First-principles data

B2GP-PLYP-D3(BJ)//ωB97X-D3(BJ) gives the gas-phase reaction e + ScI$_{2}$(OH) → ScI(OH) + I⁺ + 2e (remark: not checked against measurements; includes a large, rough spin-orbit shift) a thermochemical threshold energy at 0 K of 14.13 eV.

ωB97M-V without VV10//ωB97X-D3(BJ) predicts that gaseous Nb(OEt)2 (name: diethoxoniobium) (remark: not checked against measurements) has a mean static electronic polarizability of 18.2 Å³.

B2GP-PLYP-D3(BJ)//ωB97X-D3(BJ) predicts that dissociative electron ionisation of an isolated PtOCl molecule into PtCl⁺, atomic oxygen and 2 outgoing electrons (remark: not checked against measurements; a ground state's spin is unsure) has a thermochemical threshold energy at 0 K of 13.42 eV.

transition-state theory on r2SCAN+rVV10 gives one H2O molecule in F-doped silicon oxide (SiOF) with 7 at.% F (amorphous Si$_{36}$F$_{8}$O$_{68}$ model) (at one cell's bottleneck, in a ring of 7 Si and 7 O atoms, centred 2.08 Å from the nearest atom of the undisturbed glass, closest contact H to O 2.17 Å) (remark: not checked against measurements; the glass is a bond-switching model; may hold only below about 10^4 Pa; one of the path's saddles is unconfirmed, so the barrier may be too low; uncertain by an order of magnitude or more; a real film may be far more permeable) a log10 of the permeability in mol/(m s Pa) (that cell's, dilute gas, 25 °C) of -16.5.

transition-state theory on rev-vdW-DF2//r2SCAN+rVV10 predicts that the reaction [C4H7O]* + MoF6 → F* + [C4H7O]MoF5* at a full inhibitor layer of butanal (bound by butanal → C4H7O* + ½ H2; 5.6 per nm²) on bare TiN(100) (1.78 nm² cell, gas at 10 Pa) (remark: not checked against measurements; from a constrained structure, not a true saddle; the adsorbed precursor is ionized, so this holds only at about one per cell; the top may be a constrained point on the way into the layer; with estimated vibrations) has a log10 of the rate constant of the reaction from the adsorbed state in s⁻¹ (400 °C) of 1.8.

HSE06 ΔSCF on r2SCAN+rVV10 geometries gives a Ga atom (bonded to 3 C, and to O of the surface) of intact adsorbed GaMe3 on am-Al$_{2}$O$_{3}$ with a surface F concentration of 7.2 at./nm² (coverage 0.90 per nm²) (remark: not checked against measurements; one small patch, and a learned potential made the glass; the surface is metastable, as it has a lower form; at best metastable, as a reacted form is lower; a bond of the surface opens) a core-level Ga 2p3/2 binding-energy shift (relative to Ga bonded to 3 C in gaseous GaMe3) of 0.96 eV.

PBEsol ΔSCF on r2SCAN+rVV10 geometries predicts that a Hf atom (bonded to 12 C) of intact adsorbed HfCp2Me2 on Mo(110), with half a layer of O in threefold hollows (2×1) (coverage 0.89 per nm²) (remark: not checked against measurements; at best metastable, as a reacted form is lower; less sure for a transition metal in a compound) has a core-level Hf 4f7/2 binding-energy shift (relative to Hf bonded to 12 C in gaseous HfCp2Me2, after adding the adsorbate-free surface's work function) of 0.00 eV.

ωB97X-D3(BJ) gives gaseous VOF2⁻ (triplet, anion of: difluorooxovanadium) a harmonic wavenumber (mode 1 of 6 in ascending order) of 174 cm-1, a harmonic wavenumber (mode 2 of 6 in ascending order) of 176 cm-1, a harmonic wavenumber (mode 3 of 6 in ascending order) of 221 cm-1, a harmonic wavenumber (mode 4 of 6 in ascending order) of 541 cm-1, a harmonic wavenumber (mode 5 of 6 in ascending order) of 581 cm-1 and a harmonic wavenumber (mode 6 of 6 in ascending order) of 1002 cm-1.

RPBE//r2SCAN+rVV10 predicts that the ligand transfer F* + SnCl4 → Cl* + SnFCl3, which hands Cl to a top Zn atom (originally bonded to 4 F and 1 O) on fluorinated (10$\bar{1}$0)-oriented wurtzite ZnO, fluorine areal density 11.9×10¹⁴ cm⁻² (1.34 nm² cell) (remark: r2SCAN+rVV10 missed its lab check on barriers; a higher saddle may lie on the way; much of the barrier may be the way back from a partly reacted state; the surface is metastable, as it has a lower form) has an activation barrier (from the adsorbed state) of 0.88 eV, a transition-state energy (relative to the separated reactants) of 1.40 eV, a reverse barrier (from the adsorbed products) of 0.98 eV and an overall barrier (largest rise from any state to a later one, desorption included) of 1.40 eV.

r2SCAN+rVV10//rev-vdW-DF2 predicts that the loss of one Cl atom from adsorbed SiCl(CH$_{3}$)$_{3}$ to the Ru(0001) surface, leaving Si(CH$_{3}$)$_{3}$* and Cl* (remark: the same calculation in rev-vdW-DF2 missed its lab check) has an activation barrier from the adsorbed reactant of 0.57 eV and an energy of the transition state relative to the gas-phase reactant of -0.31 eV.

HSE06+rVV10 on r2SCAN+rVV10 geometries gives one Ga atom on free-standing graphene with a trivacancy (remark: the same calculation in r2SCAN+rVV10 missed its lab check; the path didn't fully converge) an energy relative to the free atom (at the transition state for passing through) of -3.15 eV and an energy relative to an adatom on the pristine sheet (at the transition state for passing through) of -2.15 eV.

ωB97M-V//ωB97X-D3(BJ) gives the gas-phase dissociative ionization e⁻ + BMe2(NH3) → BMe2⁺ + NH3 + 2 e⁻ (remark: not checked against measurements) a thermochemical threshold energy at 0 K of 6.65 eV.

B2GP-PLYP-D3(BJ)//ωB97X-D3(BJ) gives the gas-phase dissociative ionization e⁻ + GeMe2Cl → GeMeCl + CH3⁺ + 2 e⁻ (remark: not checked against measurements) a thermochemical threshold energy at 0 K of 11.47 eV.

r2SCAN+rVV10 predicts that the reaction Ga-O-H* + Hf(NMe2)4 → Ga-O-Hf(NMe2)3* + HNMe2 (next cycle's ligand exchange; following O-H* + GaMe3 → O-GaMe2* + CH4 and then O-GaMe2* + H2O → O-GaMe(OH)* + CH4 and then O-GaMe(OH)* + H2O → O-Ga(OH)2* + CH4; the grafted Ga is bonded to one O and one OH of the surface) on α-cristobalite SiO2(101) with 4.9 single silanols per nm² (1.63 nm² cell) (remark: not checked against measurements) has a reaction energy (from the separated reactants to the separated products, at the best site found) of -1.71 eV.

RPBE//r2SCAN+rVV10 gives the reaction La(HCOO)2* + F* + HCOOH(g) → La(HCOO)3* + HF(g) at a top La atom (originally bonded to 9 F) on (0001)-oriented LaF$_{3}$ surface (1.33 nm² cell) (remark: not checked against measurements) a reaction energy of the ligand's uptake of 0.48 eV.

LAK on r2SCAN geometries predicts that an O atom (neighbours Ga at 1.84 Å (which has 4 O), Zn at 1.95 Å (4 O), In at 2.12 Å (4 O); 3.2 Å from the defect) at an O vacancy (charge +1; the missing O was bonded to 1 In and 3 Zn; nearest metals Zn at 2.0 Å, In at 2.1 Å, Zn at 2.2 Å, Zn at 2.5 Å and Zn at 3.4 Å) in amorphous InGaZnO4 (remark: not checked against measurements; a learned potential made the glass; it may ionize in a larger cell; this form is never the stable one in HSE06) has an isotropic ¹⁷O hyperfine coupling of -52.8 MHz, a principal ¹⁷O hyperfine value (smallest in size) of -43.1 MHz, a principal ¹⁷O hyperfine value (middle in size) of -43.6 MHz and a principal ¹⁷O hyperfine value (largest in size) of -71.8 MHz.